Simulation summary

dehydrated a-SiO2 (strained, exposed Si sites, 1.4 free OH nm⁻²), surface O atom (bonded to Si, and to C of the adsorbate; 1.8 Å below the adsorbate-free surface's top heavy atom) beside reacted C2H4 (inserted into a surface Si-O bond), θ = 0.69 nm⁻²
functional: HSE06 ΔSCF on r²SCAN+rVV10 geometries
remark: its lab check passed, but had no case like this; one small patch, and a learned potential made the glass; the surface is metastable, as it has a lower form; other products may be lower
O 1s core-level binding energy (CLBE, from the surface's pre-adsorption vacuum level, aligned to one measured peak): 537.98 eV
ΔBE(O 1s) vs. the substrate peak: -0.18 eV

amorphous InGaZnO4 with 6.9 OH per nm², surface O atom (bonded to 2 H and 2 Zn; donating an H bond to F, donating an H bond to O; 0.1 Å below the adsorbate-free surface's top heavy atom) beside intact adsorbed MoF6, coverage 0.86 per nm²
functional: r²SCAN ΔSCF on r²SCAN+rVV10 geometries
remark: its lab check passed, but had no case like this; one small patch, and a learned potential made the glass; the surface is metastable, as it has a lower form; at best metastable, as a reacted form is lower; a bond of the surface opens
O 1s core-level binding energy (CLBE, from the surface's pre-adsorption vacuum level, aligned to one measured peak): 538.46 eV
ΔBE(O 1s) vs. the substrate peak: 3.92 eV
initial-state term of ΔEB(O 1s) relative to the substrate line: 2.24 eV
relaxation contribution to the O 1s chemical shift with respect to the substrate peak: 1.68 eV

hydroxylated (0001) surface of α-Al2O3 with a bridging OH density of 15.3 nm⁻², surface O atom (bonded to Al, and to Mo of the adsorbate; 0.6 Å above the adsorbate-free surface's top heavy atom) beside the adsorbed product of the step O-MoF5* + H2O → O-MoF4(OH)* + HF (earlier: MoF6 binds at O-H and loses F as HF), θ = 0.73 nm⁻²
functional: PBEsol ΔSCF on r²SCAN+rVV10 geometries
remark: its lab check passed, but had no case like this; the product may have lower forms; less sure, as electrons probably drifted into a level that the hole pulls down
O 1s core-level binding energy (CLBE, from the surface's pre-adsorption vacuum level, aligned to one measured peak): 536.03 eV
ΔBE(O 1s) vs. the substrate peak: 1.69 eV

bare Ru(0001), O atom (in MoO2; bonded to Mo, and to Ru of the surface) of the adsorbed product of the step MoO2Cl* → MoO2* + Cl* (earlier: MoO2Cl2 dissociates at its bond to Cl), coverage 0.99 per nm²
functional: PBEsol ΔSCF on r²SCAN+rVV10 geometries
remark: its lab check passed, but had no case like this; the product may have lower forms
EB(O 1s) (EF = 0, calibrated to one experimental line): 529.69 eV

(001)-oriented monoclinic HfO2 after surface hydroxylation (7.6 × 10¹⁴ OH/cm² in bridging sites), surface O atom (bonded to 2 Hf, and to Hf of the adsorbate; 0.2 Å below the adsorbate-free surface's top heavy atom) beside the adsorbed product of the step O-Hf(NEtMe)3* + H2O → O-Hf(NEtMe)2(OH)* + HNEtMe (earlier: Hf(NEtMe)4 binds at O-H and loses NEtMe as HNEtMe), θ = 0.95 nm⁻²
functional: r²SCAN ΔSCF on r²SCAN+rVV10 geometries
remark: its lab check passed, but had no case like this; the product may have lower forms
O 1s core-level binding energy (CLBE, from the surface's pre-adsorption vacuum level, aligned to one measured peak): 535.26 eV
ΔBE(O 1s) vs. the substrate peak: -0.04 eV
initial-state term of ΔEB(O 1s) relative to the substrate line: -0.12 eV
relaxation contribution to the O 1s chemical shift with respect to the substrate peak: 0.08 eV

bare monoclinic-phase ZrO2 (-111) substrate, surface O atom (bonded to 3 Zr, and to Hf of the adsorbate; 0.2 Å below the adsorbate-free surface's top heavy atom) beside the adsorbed product of the step HfCl4 → HfCl3* + Cl*, θ = 0.75 nm⁻²
functional: r²SCAN ΔSCF on r²SCAN+rVV10 geometries
remark: its lab check passed, but had no case like this; the product may have lower forms
O 1s core-level binding energy (CLBE, from the surface's pre-adsorption vacuum level, aligned to one measured peak): 535.75 eV
ΔBE(O 1s) vs. the substrate peak: 0.60 eV
initial-state term of ΔEB(O 1s) relative to the substrate line: 0.48 eV
relaxation contribution to the O 1s chemical shift with respect to the substrate peak: 0.12 eV

Ir(111)-(2×2) with 0.25 ML of O in fcc sites, surface O atom (bonded to 3 Ir, and to W of the adsorbate; 0.1 Å above the adsorbate-free surface's top heavy atom) beside reacted W(CO)6 (split into C4O4W (on Ir and O) and 2 × CO (on Ir)), θ = 0.98 nm⁻²
functional: r²SCAN ΔSCF on r²SCAN+rVV10 geometries
remark: its lab check passed, but had no case like this; other products may be lower
EB(O 1s) (EF = 0, calibrated to one experimental line): 530.19 eV

monoclinic HfO2(010) between Mo(110) electrodes, O atom (bonded to 2 Hf at 2.02 to 2.07 Å and 1 Mo at 2.02 Å; 2.1 Å into the monoclinic HfO2(010) from the electrode's outer plane) in a stack
functional: r²SCAN ΔSCF
remark: atoms' shifts narrowly missed their lab check; one small model of the interface; the oxide's binding energies are probably too high
EB(O 1s) relative to EF, calibrated to one measured peak: 530.21 eV